At the r2SCAN level, MgZn3V2O8 in R-3m shows a ρ of 5.085 g/cm^3, an avg. NN distance r_NN of 1.893 Å, a cell parameter a of 5.909 Å, a lattice constant c of 14.59 Å, a mean interatomic distance between magnesium and its 6 nearest neighbouring atoms of 2.080 Å and a mean interatomic distance between zinc and its 6 nearest neighbouring atoms of 2.099 Å.

At the optB88-vdW level, LuScCu₂O₂SeS in Imm2, no. 44 shows a hole eff. mass (directional harmonic avg.) of 0.634 mₑ.